Within DFT-r2SCAN, MgIrPdGa [Pmmm] is found to have a Fermi-level DOS including spin-orbit effects of 0.29 per eV per atom.
Li₅MgAu₆ [P2/m] was studied in DFT-r2SCAN, where its Fermi-level DOS including spin-orbit effects equals 0.24 per eV per atom.